Task: estimate the r²SCAN result for Co2CuIn2 (space group I4/mmm) (+2.4% uniaxial strain along [100]).
Answer: magnetic moment 0.69 μB per atom

Q: What does mBEEF give for ErPdO2 (space group R-3m)?
A: The magnetic moment is 0.78 μB per atom.

Task: estimate the r²SCAN result for NbFeNi (space group Pma2).
Answer: magnetic moment 1.00 μB per atom

Q: What does PBE+U give for GdFe6Ge6 (space group Cmcm)?
A: The magnetic moment is 0.34 μB per atom.

Task: estimate the r²SCAN result for CaMn2P2 (space group I4/mmm) (spins alternating (001) planes).
Answer: magnetic moment 0.00 μB per atom

Q: What does LDA give for Ir2Co (space group C2/m)?
A: The magnetic moment is 0.53 μB per atom.

Task: estimate the HSE06 result for MnPt4CoNi3 (space group Imm2).
Answer: magnetic moment 1.13 μB per atom

Q: What does PBEsol give for Co2Ag (space group I4/mcm)?
A: The magnetic moment is 1.16 μB per atom.

Task: estimate the PBEsol result for SrVF6 (space group R-3m) (spins alternating (0001) planes).
Answer: magnetic moment 0.00 μB per atom

Task: estimate the PBEsol result for KV2S2O (space group P4/mmm) (+0.8% biaxial strain in the (001) plane).
Answer: magnetic moment 0.00 μB per atom

Q: What does HSEsol give for NbMn2Te6 (space group C2/m) (+0.8% biaxial strain in the (010) plane)?
A: The magnetic moment is 0.69 μB per atom.

Q: What does DD-r2SCANH give for PbCoF4 (space group C2/m)?
A: The magnetic moment is 0.50 μB per atom.

Q: What does WC give for MnCo7 (space group Fm-3m) (+1% biaxial strain in the (110) plane)?
A: The magnetic moment is 1.52 μB per atom.

Q: What does r²SCAN give for MnPt2Co3 (space group C2/m) (-0.75% uniaxial strain along [010])?
A: The magnetic moment is 1.76 μB per atom.

Task: estimate the HSE06 result for Ir2CoPdSi2 (space group P3m1).
Answer: magnetic moment 0.32 μB per atom

Task: estimate the HSE06 result for Co6PtGe4 (space group P3m1) (-1.5% biaxial strain in the (0001) plane) (remark: doubtful: this method may have relaxed the cell to another structure than the given one).
Answer: magnetic moment 0.81 μB per atom

Task: estimate the rVV10 result for C8H28F6N2O4V2 (space group P-1) (at 2 GPa).
Answer: magnetic moment 0.04 μB per atom

Task: estimate the LDA result for CsCrSO6 (space group P312) (on the lattice of CsMoSO6).
Answer: magnetic moment 0.11 μB per atom

Task: estimate the PBEsol result for Ba2CuFeO3S (space group P4/nmm) (remark: doubtful: a reported test of magnetic order or of stability may not show what is said of it).
Answer: magnetic moment 0.56 μB per atom

Task: estimate the r²SCAN result for Mn2CrSi (space group I4/mmm) (remark: doubtful: it relaxed to a cell whose proportions differ from the given one's by over 8%).
Answer: magnetic moment 0.49 μB per atom

Q: What does vdW-DF-cx give for Mn2Fe3In4 (space group P-3m1) (at 12 GPa)?
A: The magnetic moment is 1.38 μB per atom.

Task: estimate the PBEsol result for MnTiVSe4 (space group Cm) (spins up-up-down-down).
Answer: magnetic moment 0.00 μB per atom

Task: estimate the PBEsol+SOC result for CrV2ZnN (space group P4/mmm) (on the lattice of CrFe2ZnN).
Answer: magnetic moment 0.01 μB per atom

Q: What does PBEsol give for IrMn (space group P4/mmm) (+0.5% biaxial strain in the (001) plane)?
A: The magnetic moment is 0.00 μB per atom.

Q: What does HISS give for ErPSe4 (space group I41/amd)?
A: The magnetic moment is 0.50 μB per atom.

Task: estimate the HSE06 result for FePt2Pd6 (space group C2/m) (+3% shear strain between [001] and [010]).
Answer: magnetic moment 0.73 μB per atom

Q: What does r²SCAN give for GdCdGa (space group P63/mmc) (on the lattice of GdZnGa)?
A: The magnetic moment is 2.46 μB per atom.

Task: estimate the MS-PBEl result for BaTi2InO6 (space group Cm) (on the lattice of BaTi2AlO6).
Answer: magnetic moment 0.10 μB per atom

Task: estimate the HSE06 result for Co7Au2 (space group P-31m) (on the lattice of Pd7Au2).
Answer: magnetic moment 1.70 μB per atom

Q: What does PBEsol give for La6FeBi2 (space group P-62m)?
A: The magnetic moment is 0.06 μB per atom.

Q: What does LDA give for Cu2Cr3TaS8 (space group R-3m) (spins 120° order)?
A: The magnetic moment is 0.00 μB per atom.

Q: What does AM05 give for BiVF6 (space group R-3)?
A: The magnetic moment is 0.25 μB per atom.